Calculated properties

Within PBE, rhombohedral ordered In$_{0.5}$AlGa$_{0.5}$O$_{3}$ (R3) (+2% biaxial strain parallel to (0001)) is found to have a cell parameter a of 5.171 Å, a cell parameter along the c axis of 13.33 Å, a mass density of 5.400 g/cm^3, an average distance from each atom to its closest neighbor of 1.949 Å, a minimum first-shell coordination distance d$_{min}$ of O of 1.910 Å and a distance from O to its farthest first-shell neighbor of 2.117 Å.
EuSrSeTe (R3m) was studied in PBE, where its cell parameter a equals 4.527 Å, its cell parameter along the c axis equals 22.33 Å, its mass density equals 5.607 g/cm^3, its average distance from each atom to its closest neighbor equals 3.162 Å, its minimum first-shell coordination distance d$_{min}$ of Sr equals 3.171 Å and its distance from Sr to its farthest first-shell neighbor equals 3.308 Å.
orthorhombic Cu$_{3}$CSe (Pmmm) (uniaxial [100] strain of +0.5%) was studied in PBE, where its cell parameter a equals 2.804 Å, its b equals 3.832 Å, its cell parameter along the c axis equals 6.501 Å, its mass density equals 6.694 g/cm^3, its average distance from each atom to its closest neighbor equals 2.096 Å and its minimum first-shell coordination distance d$_{min}$ of Cu equals 1.916 Å.
Within PBE, orthorhombic ordered Sn$_{0.5}$Ge$_{0.25}$Si$_{0.25}$O$_{2}$ (Imm2) (-2.4% biaxial strain parallel to (001)) is found to have a cell parameter a of 6.367 Å, a b of 6.401 Å, a cell parameter along the c axis of 6.136 Å, a mass density of 6.191 g/cm^3, an average distance from each atom to its closest neighbor of 1.868 Å and a minimum first-shell coordination distance d$_{min}$ of Si of 1.772 Å.